Relaxed structures from a DFT study of the reaction O-H* + O-GaEt2* → (O)2GaEt* + C2H6 (later ligand exchange; following O-H* + GaEt3 → O-GaEt2* + C2H6; the grafted Ga is bonded to one O and one OH of the surface) on hydroxylated rutile SnO2(110), with 4.7 terminal OH and 4.7 bridging OH per nm²

They can include metastable forms and reference structures, such as a clean host or a free molecule. Learned potentials proposed many of the starting structures, and made any amorphous part.

A slab (C2GaH27O108Sn48), relaxed in r2SCAN+rVV10 with the first 90 atoms held:
186
Lattice="11.7086 0 0 4.0184 10.9974 0 0 0 32.5" pbc="T T F"
H 0.828 0.143 6.004
H 3.453 1.976 6.006
H 6.062 3.806 6
H 8.692 5.643 6.003
H 11.317 7.475 6.007
H 13.927 9.304 6.001
O 2.922 1.295 6.444
O 5.537 3.125 6.444
O 8.164 4.962 6.444
O 10.786 6.794 6.445
O 13.402 8.622 6.445
O 4.319 10.459 6.444
H 6.565 1.755 6.693
H 9.187 3.588 6.692
H 11.807 5.422 6.694
H 2.718 7.256 6.695
H 5.341 9.089 6.694
H 7.963 10.921 6.693
O 7.095 1.01 7.107
O 9.716 2.843 7.107
O 12.337 4.676 7.109
O 3.249 6.51 7.108
O 5.871 8.343 7.108
O 8.492 10.176 7.108
O 9.669 0.12 8.24
O 12.29 1.953 8.241
O 3.202 3.786 8.242
O 5.824 5.619 8.24
O 8.445 7.452 8.241
O 11.066 9.284 8.242
Sn 2.659 1.777 8.392
Sn 5.279 3.61 8.392
Sn 7.901 5.443 8.391
Sn 10.522 7.275 8.392
Sn 13.143 9.109 8.392
Sn 4.056 10.942 8.392
Sn 8.5 1.793 8.464
Sn 11.122 3.626 8.466
Sn 2.034 5.459 8.466
Sn 4.655 7.292 8.465
Sn 7.277 9.125 8.466
Sn 9.898 10.958 8.466
O 4.719 1.633 8.638
O 7.339 3.466 8.635
O 9.961 5.299 8.638
O 12.582 7.132 8.639
O 3.494 8.965 8.635
O 6.116 10.798 8.637
O 7.262 0.776 9.745
O 9.883 2.609 9.745
O 12.504 4.442 9.746
O 3.417 6.274 9.745
O 6.038 8.107 9.745
O 8.659 9.94 9.746
O 11.658 0.071 10.449
O 2.571 1.904 10.45
O 5.192 3.738 10.449
O 7.813 5.571 10.449
O 10.434 7.403 10.45
O 13.055 9.236 10.45
Sn 1.314 0.911 11.747
O 5.114 1.058 11.712
Sn 3.936 2.744 11.747
O 7.735 2.891 11.712
Sn 6.556 4.577 11.747
O 10.356 4.724 11.713
Sn 9.178 6.41 11.747
O 12.977 6.557 11.713
Sn 11.799 8.243 11.747
O 3.89 8.39 11.713
Sn 14.42 10.076 11.748
O 6.511 10.223 11.714
Sn 7.173 0.905 11.802
Sn 9.794 2.737 11.802
Sn 12.415 4.57 11.802
Sn 3.328 6.403 11.802
Sn 5.949 8.236 11.802
Sn 8.57 10.069 11.803
O 9.226 0.759 11.857
O 11.847 2.592 11.857
O 2.76 4.425 11.858
O 5.381 6.258 11.858
O 8.002 8.091 11.858
O 10.623 9.924 11.857
O 2.657 1.782 13.054
O 5.278 3.615 13.054
O 7.899 5.448 13.054
O 10.52 7.281 13.055
O 13.141 9.114 13.055
O 4.054 10.947 13.054
O 7.126 0.976 13.847
O 9.742 2.814 13.848
O 12.362 4.646 13.849
O 3.277 6.472 13.849
O 5.9 8.295 13.845
O 8.53 10.134 13.844
O 9.636 0.166 15.025
O 3.176 3.837 15.024
Sn 5.851 0.015 15.146
Sn 11.691 0.015 15.082
Sn 2.613 1.856 15.084
O 12.263 1.999 15.051
Sn 5.219 3.678 15.126
Sn 7.847 5.513 15.101
O 5.791 5.658 15.068
Sn 10.477 7.351 15.102
O 8.419 7.496 15.056
Sn 7.242 9.176 15.132
Sn 13.1 9.189 15.125
O 11.045 9.332 15.065
O 4.671 1.691 15.171
Sn 8.465 1.845 15.155
O 7.279 3.527 15.199
Sn 11.087 3.681 15.158
O 9.907 5.367 15.194
Sn 13.71 5.513 15.157
O 12.536 7.204 15.2
Sn 4.616 7.339 15.152
O 3.446 9.023 15.172
O 6.067 10.86 15.184
O 9.817 2.693 16.448
O 5.982 8.2 16.443
O 8.595 10.027 16.442
O 7.204 0.846 16.463
O 12.451 4.536 16.453
O 3.366 6.355 16.466
O 11.598 0.115 17.107
O 2.552 1.979 17.114
O 5.099 3.746 17.202
O 7.747 5.63 17.154
O 10.403 7.489 17.159
O 13.07 9.325 17.2
Sn 1.222 1.04 18.324
O 7.674 2.939 18.27
O 10.294 4.803 18.256
O 12.945 6.625 18.287
O 3.88 8.432 18.344
O 5.075 1.079 18.353
Sn 6.5 4.594 18.429
Sn 9.148 6.451 18.418
Sn 11.802 8.303 18.436
O 6.474 10.268 18.396
Sn 7.147 0.959 18.524
Sn 9.728 2.824 18.507
Sn 12.358 4.664 18.515
Sn 3.29 6.451 18.53
Sn 5.918 8.272 18.483
Sn 8.537 10.122 18.478
Sn 14.476 10.149 18.544
Sn 3.847 2.715 18.556
O 11.779 2.696 18.584
O 7.99 8.116 18.626
O 9.219 0.804 18.674
O 2.725 4.451 18.7
O 5.365 6.282 18.664
O 10.602 9.952 18.703
O 2.588 1.588 19.74
O 4.232 10.965 19.737
O 5.299 3.556 19.835
O 7.914 5.406 19.779
O 10.55 7.26 19.789
O 13.194 9.077 19.833
H 8.446 4.671 20.203
H 11.069 6.512 20.212
H 13.714 8.324 20.242
H 5.839 2.83 20.254
O 6.943 1.46 20.481
O 9.485 3.301 20.46
O 12.075 5.122 20.467
O 3.051 6.95 20.481
O 5.876 8.702 20.515
O 8.149 10.295 20.528
Ga 6.156 10.712 20.706
H 8.945 2.62 20.887
H 11.529 4.44 20.885
H 2.549 6.265 20.944
H 5.069 8.348 20.919
H 8.318 9.442 20.95
H 6.503 0.76 20.978
H 11.659 1.461 22.02
H 1.433 2.402 22.075
C 1.715 0.294 22.526
C 0.894 1.582 22.553
H 5.198 10.471 23.013
H 2.665 0.418 23.053
H 12.375 1.881 23.58

A slab (C2GaH27O108Sn48), relaxed in r2SCAN+rVV10 with the first 90 atoms held:
186
Lattice="11.7086 0 0 4.0184 10.9974 0 0 0 32.5" pbc="T T F"
H 0.828 0.143 6.004
H 3.453 1.976 6.006
H 6.062 3.806 6
H 8.692 5.643 6.003
H 11.317 7.475 6.007
H 13.927 9.304 6.001
O 2.922 1.295 6.444
O 5.537 3.125 6.444
O 8.164 4.962 6.444
O 10.786 6.794 6.445
O 13.402 8.622 6.445
O 4.319 10.459 6.444
H 6.565 1.755 6.693
H 9.187 3.588 6.692
H 11.807 5.422 6.694
H 2.718 7.256 6.695
H 5.341 9.089 6.694
H 7.963 10.921 6.693
O 7.095 1.01 7.107
O 9.716 2.843 7.107
O 12.337 4.676 7.109
O 3.249 6.51 7.108
O 5.871 8.343 7.108
O 8.492 10.176 7.108
O 9.669 0.12 8.24
O 12.29 1.953 8.241
O 3.202 3.786 8.242
O 5.824 5.619 8.24
O 8.445 7.452 8.241
O 11.066 9.284 8.242
Sn 2.659 1.777 8.392
Sn 5.279 3.61 8.392
Sn 7.901 5.443 8.391
Sn 10.522 7.275 8.392
Sn 13.143 9.109 8.392
Sn 4.056 10.942 8.392
Sn 8.5 1.793 8.464
Sn 11.122 3.626 8.466
Sn 2.034 5.459 8.466
Sn 4.655 7.292 8.465
Sn 7.277 9.125 8.466
Sn 9.898 10.958 8.466
O 4.719 1.633 8.638
O 7.339 3.466 8.635
O 9.961 5.299 8.638
O 12.582 7.132 8.639
O 3.494 8.965 8.635
O 6.116 10.798 8.637
O 7.262 0.776 9.745
O 9.883 2.609 9.745
O 12.504 4.442 9.746
O 3.417 6.274 9.745
O 6.038 8.107 9.745
O 8.659 9.94 9.746
O 11.658 0.071 10.449
O 2.571 1.904 10.45
O 5.192 3.738 10.449
O 7.813 5.571 10.449
O 10.434 7.403 10.45
O 13.055 9.236 10.45
Sn 1.314 0.911 11.747
O 5.114 1.058 11.712
Sn 3.936 2.744 11.747
O 7.735 2.891 11.712
Sn 6.556 4.577 11.747
O 10.356 4.724 11.713
Sn 9.178 6.41 11.747
O 12.977 6.557 11.713
Sn 11.799 8.243 11.747
O 3.89 8.39 11.713
Sn 14.42 10.076 11.748
O 6.511 10.223 11.714
Sn 7.173 0.905 11.802
Sn 9.794 2.737 11.802
Sn 12.415 4.57 11.802
Sn 3.328 6.403 11.802
Sn 5.949 8.236 11.802
Sn 8.57 10.069 11.803
O 9.226 0.759 11.857
O 11.847 2.592 11.857
O 2.76 4.425 11.858
O 5.381 6.258 11.858
O 8.002 8.091 11.858
O 10.623 9.924 11.857
O 2.657 1.782 13.054
O 5.278 3.615 13.054
O 7.899 5.448 13.054
O 10.52 7.281 13.055
O 13.141 9.114 13.055
O 4.054 10.947 13.054
O 7.126 0.975 13.847
O 9.741 2.814 13.848
O 12.362 4.646 13.848
O 3.277 6.472 13.848
O 5.901 8.294 13.844
O 8.531 10.134 13.844
O 9.637 0.166 15.026
O 3.175 3.836 15.025
Sn 5.851 0.016 15.147
Sn 11.691 0.015 15.083
Sn 2.613 1.855 15.085
O 12.263 1.999 15.051
Sn 5.219 3.678 15.126
Sn 7.848 5.512 15.101
O 5.79 5.658 15.068
Sn 10.477 7.351 15.102
O 8.419 7.496 15.056
Sn 7.243 9.175 15.129
Sn 13.101 9.189 15.125
O 11.045 9.333 15.066
O 4.671 1.691 15.17
Sn 8.465 1.845 15.155
O 7.278 3.527 15.198
Sn 11.087 3.681 15.157
O 9.907 5.367 15.193
Sn 13.71 5.513 15.156
O 12.536 7.204 15.199
Sn 4.616 7.339 15.152
O 3.447 9.023 15.171
O 6.067 10.859 15.183
O 9.817 2.692 16.448
O 5.982 8.203 16.442
O 8.592 10.028 16.442
O 7.205 0.846 16.463
O 12.451 4.536 16.452
O 3.366 6.354 16.465
O 11.603 0.113 17.111
O 2.552 1.974 17.115
O 5.099 3.743 17.201
O 7.747 5.627 17.153
O 10.404 7.488 17.157
O 13.073 9.325 17.2
Sn 1.221 1.044 18.332
O 7.674 2.937 18.272
O 10.295 4.803 18.253
O 12.946 6.625 18.285
O 3.882 8.431 18.344
O 5.075 1.076 18.353
Sn 6.5 4.591 18.429
Sn 9.148 6.449 18.416
Sn 11.804 8.302 18.434
O 6.475 10.267 18.423
Sn 7.148 0.958 18.525
Sn 9.728 2.824 18.506
Sn 12.358 4.664 18.513
Sn 3.29 6.449 18.529
Sn 5.919 8.266 18.482
Sn 8.543 10.117 18.477
Sn 14.478 10.149 18.547
Sn 3.847 2.713 18.557
O 11.778 2.697 18.583
O 7.99 8.113 18.619
O 9.22 0.804 18.675
O 2.724 4.451 18.698
O 5.364 6.279 18.66
O 10.607 9.951 18.698
O 2.586 1.595 19.743
O 4.234 10.964 19.745
O 5.298 3.556 19.835
O 7.914 5.406 19.777
O 10.55 7.261 19.787
O 13.195 9.076 19.833
H 8.446 4.671 20.203
H 11.07 6.513 20.209
H 13.714 8.324 20.243
H 5.837 2.829 20.256
O 6.938 1.456 20.482
O 9.487 3.307 20.458
O 12.069 5.126 20.464
O 3.054 6.949 20.481
O 5.875 8.682 20.514
O 8.171 10.283 20.524
Ga 6.165 10.688 20.692
H 8.957 2.623 20.892
H 11.513 4.448 20.876
H 2.554 6.263 20.945
H 5.068 8.327 20.916
H 8.345 9.432 20.948
H 6.487 0.759 20.972
H 2.769 2.205 22.384
C 1.851 0.244 22.545
H 0.823 0.607 22.598
H 3.873 0.954 22.937
C 2.843 1.31 23.002
H 5.932 10.344 23.167
H 2.66 1.6 24.04

A slab (C2GaH27O108Sn48), relaxed in r2SCAN+rVV10 with the first 90 atoms held:
186
Lattice="11.7086 0 0 4.0184 10.9974 0 0 0 32.5" pbc="T T F"
H 0.828 0.143 6.004
H 3.453 1.976 6.006
H 6.062 3.806 6
H 8.692 5.643 6.003
H 11.317 7.475 6.007
H 13.927 9.304 6.001
O 2.922 1.295 6.444
O 5.537 3.125 6.444
O 8.164 4.962 6.444
O 10.786 6.794 6.445
O 13.402 8.622 6.445
O 4.319 10.459 6.444
H 6.565 1.755 6.693
H 9.187 3.588 6.692
H 11.807 5.422 6.694
H 2.718 7.256 6.695
H 5.341 9.089 6.694
H 7.963 10.921 6.693
O 7.095 1.01 7.107
O 9.716 2.843 7.107
O 12.337 4.676 7.109
O 3.249 6.51 7.108
O 5.871 8.343 7.108
O 8.492 10.176 7.108
O 9.669 0.12 8.24
O 12.29 1.953 8.241
O 3.202 3.786 8.242
O 5.824 5.619 8.24
O 8.445 7.452 8.241
O 11.066 9.284 8.242
Sn 2.659 1.777 8.392
Sn 5.279 3.61 8.392
Sn 7.901 5.443 8.391
Sn 10.522 7.275 8.392
Sn 13.143 9.109 8.392
Sn 4.056 10.942 8.392
Sn 8.5 1.793 8.464
Sn 11.122 3.626 8.466
Sn 2.034 5.459 8.466
Sn 4.655 7.292 8.465
Sn 7.277 9.125 8.466
Sn 9.898 10.958 8.466
O 4.719 1.633 8.638
O 7.339 3.466 8.635
O 9.961 5.299 8.638
O 12.582 7.132 8.639
O 3.494 8.965 8.635
O 6.116 10.798 8.637
O 7.262 0.776 9.745
O 9.883 2.609 9.745
O 12.504 4.442 9.746
O 3.417 6.274 9.745
O 6.038 8.107 9.745
O 8.659 9.94 9.746
O 11.658 0.071 10.449
O 2.571 1.904 10.45
O 5.192 3.738 10.449
O 7.813 5.571 10.449
O 10.434 7.403 10.45
O 13.055 9.236 10.45
Sn 1.314 0.911 11.747
O 5.114 1.058 11.712
Sn 3.936 2.744 11.747
O 7.735 2.891 11.712
Sn 6.556 4.577 11.747
O 10.356 4.724 11.713
Sn 9.178 6.41 11.747
O 12.977 6.557 11.713
Sn 11.799 8.243 11.747
O 3.89 8.39 11.713
Sn 14.42 10.076 11.748
O 6.511 10.223 11.714
Sn 7.173 0.905 11.802
Sn 9.794 2.737 11.802
Sn 12.415 4.57 11.802
Sn 3.328 6.403 11.802
Sn 5.949 8.236 11.802
Sn 8.57 10.069 11.803
O 9.226 0.759 11.857
O 11.847 2.592 11.857
O 2.76 4.425 11.858
O 5.381 6.258 11.858
O 8.002 8.091 11.858
O 10.623 9.924 11.857
O 2.657 1.782 13.054
O 5.278 3.615 13.054
O 7.899 5.448 13.054
O 10.52 7.281 13.055
O 13.141 9.114 13.055
O 4.054 10.947 13.054
O 7.126 0.976 13.847
O 9.742 2.814 13.847
O 12.363 4.646 13.848
O 3.278 6.472 13.848
O 5.9 8.295 13.844
O 8.53 10.134 13.843
O 9.636 0.166 15.025
O 3.175 3.836 15.025
Sn 5.851 0.016 15.146
Sn 11.691 0.015 15.083
Sn 2.613 1.855 15.086
O 12.263 1.999 15.052
Sn 5.219 3.678 15.127
Sn 7.847 5.512 15.101
O 5.79 5.657 15.068
Sn 10.477 7.351 15.102
O 8.419 7.496 15.055
Sn 7.242 9.176 15.13
Sn 13.101 9.189 15.125
O 11.045 9.333 15.065
O 4.671 1.69 15.171
Sn 8.465 1.845 15.155
O 7.278 3.527 15.199
Sn 11.087 3.681 15.157
O 9.907 5.367 15.193
Sn 13.71 5.513 15.156
O 12.536 7.204 15.199
Sn 4.616 7.339 15.152
O 3.447 9.023 15.172
O 6.067 10.86 15.183
O 9.817 2.692 16.447
O 5.982 8.201 16.442
O 8.595 10.027 16.44
O 7.204 0.846 16.462
O 12.451 4.536 16.452
O 3.366 6.354 16.466
O 11.6 0.115 17.109
O 2.552 1.976 17.118
O 5.098 3.744 17.202
O 7.746 5.629 17.153
O 10.404 7.489 17.158
O 13.071 9.326 17.2
Sn 1.22 1.041 18.33
O 7.674 2.938 18.269
O 10.294 4.803 18.251
O 12.947 6.625 18.286
O 3.881 8.432 18.342
O 5.075 1.077 18.353
Sn 6.5 4.592 18.428
Sn 9.148 6.45 18.416
Sn 11.804 8.302 18.435
O 6.477 10.269 18.405
Sn 7.147 0.959 18.524
Sn 9.728 2.824 18.505
Sn 12.358 4.665 18.514
Sn 3.291 6.45 18.53
Sn 5.919 8.27 18.482
Sn 8.542 10.119 18.475
Sn 14.477 10.149 18.545
Sn 3.847 2.713 18.56
O 11.779 2.698 18.582
O 7.991 8.115 18.621
O 9.219 0.805 18.672
O 2.724 4.45 18.701
O 5.364 6.28 18.659
O 10.605 9.952 18.699
O 4.229 10.967 19.74
O 2.586 1.585 19.75
O 5.299 3.555 19.835
O 7.913 5.406 19.777
O 10.55 7.261 19.787
O 13.194 9.077 19.834
H 8.445 4.671 20.202
H 11.07 6.512 20.209
H 13.715 8.325 20.244
H 5.841 2.828 20.253
O 6.94 1.461 20.48
O 9.486 3.307 20.457
O 12.064 5.127 20.463
O 3.054 6.952 20.481
O 5.882 8.69 20.509
O 8.165 10.295 20.526
Ga 6.175 10.706 20.7
H 8.952 2.624 20.889
H 11.504 4.451 20.872
H 2.557 6.266 20.948
H 5.068 8.35 20.911
H 6.492 0.763 20.974
H 8.335 9.443 20.95
H 15.352 10.502 22.409
C 1.692 0.164 22.543
H 1.484 1.235 22.541
H 4.727 9.294 23.103
C 4.514 10.365 23.054
H 2.577 0.005 23.165
H 4.23 10.679 24.062

A slab (C2GaH27O108Sn48), relaxed in r2SCAN+rVV10 with the first 90 atoms held:
186
Lattice="11.7086 0 0 4.0184 10.9974 0 0 0 32.5" pbc="T T F"
H 0.828 0.143 6.003
H 3.453 1.976 6.006
H 6.062 3.806 6
H 8.692 5.643 6.003
H 11.317 7.475 6.007
H 13.927 9.304 6.001
O 2.922 1.295 6.444
O 5.537 3.125 6.444
O 8.164 4.962 6.444
O 10.786 6.794 6.445
O 13.402 8.622 6.445
O 4.319 10.459 6.444
H 6.565 1.755 6.693
H 9.187 3.588 6.692
H 11.807 5.422 6.694
H 2.718 7.256 6.695
H 5.341 9.089 6.694
H 7.963 10.921 6.693
O 7.095 1.01 7.107
O 9.716 2.843 7.107
O 12.337 4.676 7.109
O 3.249 6.51 7.108
O 5.871 8.343 7.108
O 8.492 10.176 7.108
O 9.669 0.12 8.24
O 12.29 1.953 8.241
O 3.202 3.786 8.242
O 5.824 5.618 8.24
O 8.445 7.452 8.241
O 11.066 9.284 8.242
Sn 2.659 1.777 8.392
Sn 5.279 3.61 8.392
Sn 7.901 5.443 8.391
Sn 10.522 7.275 8.392
Sn 13.143 9.109 8.392
Sn 4.056 10.942 8.392
Sn 8.5 1.793 8.464
Sn 11.122 3.626 8.466
Sn 2.034 5.459 8.466
Sn 4.655 7.292 8.465
Sn 7.277 9.125 8.466
Sn 9.898 10.958 8.466
O 4.719 1.633 8.638
O 7.339 3.466 8.635
O 9.961 5.299 8.638
O 12.582 7.132 8.638
O 3.494 8.965 8.635
O 6.116 10.798 8.637
O 7.262 0.776 9.745
O 9.883 2.609 9.745
O 12.504 4.442 9.746
O 3.417 6.274 9.746
O 6.038 8.107 9.745
O 8.659 9.94 9.746
O 11.658 0.071 10.449
O 5.192 3.738 10.449
O 7.813 5.57 10.449
O 2.571 1.904 10.45
O 10.434 7.403 10.45
O 13.056 9.236 10.45
Sn 1.314 0.911 11.747
O 5.114 1.058 11.712
Sn 3.936 2.744 11.747
O 7.735 2.891 11.712
Sn 6.556 4.577 11.747
O 10.356 4.724 11.713
Sn 9.178 6.41 11.747
O 12.977 6.557 11.713
Sn 11.799 8.243 11.747
O 3.89 8.39 11.713
Sn 14.42 10.076 11.748
O 6.511 10.223 11.714
Sn 7.173 0.904 11.802
Sn 9.794 2.737 11.802
Sn 12.415 4.57 11.802
Sn 3.328 6.403 11.802
Sn 5.949 8.236 11.802
Sn 8.57 10.069 11.802
O 9.226 0.759 11.857
O 11.847 2.592 11.857
O 2.76 4.425 11.858
O 5.381 6.258 11.858
O 8.002 8.091 11.858
O 10.623 9.924 11.857
O 2.657 1.782 13.054
O 5.278 3.615 13.054
O 7.899 5.448 13.054
O 10.52 7.28 13.054
O 13.141 9.114 13.054
O 4.054 10.947 13.054
O 7.126 0.977 13.847
O 9.742 2.813 13.848
O 12.363 4.646 13.848
O 3.277 6.473 13.849
O 5.9 8.296 13.844
O 8.529 10.134 13.843
O 9.635 0.166 15.023
O 3.176 3.837 15.025
Sn 5.851 0.015 15.145
Sn 11.69 0.015 15.082
Sn 2.613 1.856 15.084
O 12.263 1.999 15.052
Sn 5.22 3.678 15.126
Sn 7.847 5.513 15.101
O 5.791 5.657 15.067
Sn 10.476 7.352 15.102
O 8.419 7.496 15.056
Sn 7.242 9.176 15.133
Sn 13.101 9.189 15.125
O 11.046 9.332 15.064
O 4.671 1.691 15.172
Sn 8.465 1.845 15.155
O 7.279 3.527 15.2
Sn 11.087 3.681 15.157
O 9.907 5.368 15.195
Sn 13.71 5.514 15.157
O 12.536 7.204 15.2
Sn 4.616 7.339 15.152
O 3.446 9.023 15.173
O 6.067 10.861 15.185
O 9.817 2.693 16.448
O 5.983 8.197 16.442
O 8.599 10.025 16.44
O 7.204 0.846 16.462
O 12.451 4.536 16.452
O 3.366 6.354 16.466
O 11.594 0.116 17.107
O 2.552 1.983 17.114
O 5.098 3.749 17.202
O 7.747 5.63 17.154
O 10.402 7.489 17.158
O 13.069 9.326 17.2
Sn 1.222 1.038 18.319
O 7.673 2.94 18.27
O 10.294 4.804 18.257
O 12.945 6.625 18.285
O 3.88 8.434 18.345
O 5.074 1.08 18.351
Sn 6.499 4.596 18.43
Sn 9.147 6.452 18.419
Sn 11.801 8.304 18.435
O 6.474 10.269 18.372
Sn 7.146 0.96 18.524
Sn 9.728 2.824 18.507
Sn 12.358 4.664 18.514
Sn 3.29 6.452 18.53
Sn 5.917 8.277 18.484
Sn 8.535 10.124 18.476
Sn 14.475 10.15 18.545
Sn 3.847 2.716 18.556
O 11.78 2.696 18.583
O 7.989 8.118 18.629
O 9.218 0.805 18.676
O 2.724 4.451 18.701
O 5.365 6.286 18.666
O 10.6 9.953 18.704
O 2.587 1.582 19.739
O 4.235 10.968 19.736
O 5.298 3.556 19.835
O 7.914 5.406 19.779
O 10.551 7.26 19.789
O 13.193 9.078 19.834
H 8.446 4.67 20.203
H 11.071 6.512 20.211
H 13.713 8.323 20.24
H 5.839 2.828 20.252
O 6.938 1.463 20.48
O 9.484 3.301 20.46
O 12.076 5.127 20.466
O 3.043 6.95 20.481
O 5.877 8.719 20.514
O 8.141 10.303 20.526
Ga 6.155 10.732 20.715
H 8.942 2.622 20.886
H 11.534 4.443 20.888
H 2.533 6.267 20.938
H 5.069 8.37 20.918
H 8.302 9.447 20.946
H 6.496 0.764 20.977
H 11.754 1.604 21.968
H 1.583 2.435 22.145
C 1.691 0.299 22.534
C 0.961 1.641 22.56
H 5.094 10.505 22.972
H 2.621 0.34 23.106
H 12.4 1.921 23.582

A slab (C2GaH27O108Sn48), relaxed in r2SCAN+rVV10 with the first 90 atoms held:
186
Lattice="11.7086 0 0 4.0184 10.9974 0 0 0 32.5" pbc="T T F"
H 0.828 0.143 6.003
H 3.453 1.976 6.006
H 6.062 3.806 6
H 8.692 5.643 6.003
H 11.317 7.475 6.007
H 13.927 9.304 6.001
O 2.922 1.295 6.444
O 5.537 3.125 6.444
O 8.164 4.962 6.444
O 10.786 6.794 6.445
O 13.402 8.622 6.445
O 4.319 10.459 6.444
H 6.565 1.755 6.693
H 9.187 3.588 6.692
H 11.807 5.422 6.694
H 2.718 7.256 6.695
H 5.341 9.089 6.694
H 7.963 10.921 6.693
O 7.095 1.01 7.107
O 9.716 2.843 7.107
O 12.337 4.676 7.109
O 3.249 6.51 7.108
O 5.871 8.343 7.108
O 8.492 10.176 7.108
O 9.669 0.12 8.24
O 12.29 1.953 8.241
O 3.202 3.786 8.242
O 5.824 5.618 8.24
O 8.445 7.452 8.241
O 11.066 9.284 8.242
Sn 2.659 1.777 8.392
Sn 5.279 3.61 8.392
Sn 7.901 5.443 8.391
Sn 10.522 7.275 8.392
Sn 13.143 9.109 8.392
Sn 4.056 10.942 8.392
Sn 8.5 1.793 8.464
Sn 11.122 3.626 8.466
Sn 2.034 5.459 8.466
Sn 4.655 7.292 8.465
Sn 7.277 9.125 8.466
Sn 9.898 10.958 8.466
O 4.719 1.633 8.638
O 7.339 3.466 8.635
O 9.961 5.299 8.638
O 12.582 7.132 8.638
O 3.494 8.965 8.635
O 6.116 10.798 8.637
O 7.262 0.776 9.745
O 9.883 2.609 9.745
O 12.504 4.442 9.746
O 3.417 6.274 9.746
O 6.038 8.107 9.745
O 8.659 9.94 9.746
O 11.658 0.071 10.449
O 5.192 3.738 10.449
O 7.813 5.57 10.449
O 2.571 1.904 10.45
O 10.434 7.403 10.45
O 13.056 9.236 10.45
Sn 1.314 0.911 11.747
O 5.114 1.058 11.712
Sn 3.936 2.744 11.747
O 7.735 2.891 11.712
Sn 6.556 4.577 11.747
O 10.356 4.724 11.713
Sn 9.178 6.41 11.747
O 12.977 6.557 11.713
Sn 11.799 8.243 11.747
O 3.89 8.39 11.713
Sn 14.42 10.076 11.748
O 6.511 10.223 11.714
Sn 7.173 0.904 11.802
Sn 9.794 2.737 11.802
Sn 12.415 4.57 11.802
Sn 3.328 6.403 11.802
Sn 5.949 8.236 11.802
Sn 8.57 10.069 11.802
O 9.226 0.759 11.857
O 11.847 2.592 11.857
O 2.76 4.425 11.858
O 5.381 6.258 11.858
O 8.002 8.091 11.858
O 10.623 9.924 11.857
O 2.657 1.782 13.054
O 5.278 3.615 13.054
O 7.899 5.448 13.054
O 10.52 7.28 13.054
O 13.141 9.114 13.054
O 4.054 10.947 13.054
O 9.744 2.812 13.85
O 3.277 6.457 13.843
O 5.901 8.299 13.835
O 8.522 10.152 13.841
O 7.12 0.985 13.854
O 12.371 4.629 13.85
O 9.632 0.169 15.027
O 11.035 9.334 15.032
Sn 11.681 0.014 15.104
Sn 2.608 1.846 15.091
O 12.262 1.993 15.073
Sn 5.232 3.679 15.097
O 3.178 3.823 15.056
Sn 7.855 5.524 15.097
O 5.798 5.658 15.05
Sn 4.61 7.335 15.137
Sn 10.485 7.356 15.118
O 8.432 7.506 15.052
Sn 7.248 9.182 15.118
Sn 13.093 9.183 15.118
Sn 5.85 0.012 15.151
O 4.667 1.692 15.191
Sn 8.464 1.844 15.164
O 7.29 3.533 15.195
Sn 11.087 3.682 15.16
O 9.914 5.373 15.194
Sn 13.707 5.506 15.16
O 12.535 7.193 15.179
O 3.447 9.024 15.162
O 6.057 10.857 15.192
O 9.822 2.691 16.447
O 6.012 8.165 16.396
O 8.591 10.038 16.45
O 7.182 0.852 16.482
O 12.451 4.528 16.462
O 3.359 6.352 16.45
O 2.55 1.943 17.15
O 7.786 5.654 17.149
O 11.566 0.117 17.161
O 5.163 3.762 17.155
O 10.435 7.516 17.19
O 13.009 9.32 17.152
O 10.305 4.787 18.236
O 3.888 8.448 18.205
O 7.674 2.935 18.274
O 6.436 10.254 18.268
Sn 1.235 0.975 18.369
O 5.03 1.102 18.448
Sn 3.892 2.816 18.435
Sn 6.55 4.614 18.416
Sn 9.183 6.47 18.425
O 12.955 6.618 18.355
Sn 5.914 8.241 18.41
Sn 7.142 0.948 18.544
Sn 9.743 2.813 18.5
Sn 12.365 4.655 18.53
Sn 3.286 6.483 18.523
Sn 11.824 8.334 18.535
Sn 8.471 10.134 18.492
Sn 14.398 10.088 18.543
O 11.813 2.65 18.624
O 2.737 4.474 18.638
O 5.372 6.26 18.558
O 9.223 0.82 18.656
O 7.975 8.134 18.657
O 10.508 9.97 18.783
O 2.613 1.83 19.78
O 5.302 3.604 19.797
O 7.942 5.419 19.775
O 10.545 7.235 19.824
O 13.174 9.122 19.792
O 4.268 10.882 19.802
H 3.122 1.127 20.24
H 8.477 4.681 20.194
H 11.064 6.473 20.231
H 5.801 2.891 20.262
O 7.003 1.472 20.502
O 9.483 3.295 20.455
O 12.005 5.061 20.47
O 3.429 6.885 20.5
O 5.597 8.352 20.475
O 7.585 10.422 20.521
H 4.742 7.8 20.615
H 14.363 7.428 20.715
H 8.883 2.637 20.84
H 11.41 4.386 20.831
Ga 5.549 10.131 21.006
H 6.945 0.703 21.078
H 8.134 10.218 21.288
H 1.343 1.978 22.242
H 11.453 1.258 22.292
C 0.719 1.263 22.782
C 5.358 10.861 22.801
H 6.336 10.864 23.289
H 4.733 10.161 23.362
H 12.293 1.64 23.798
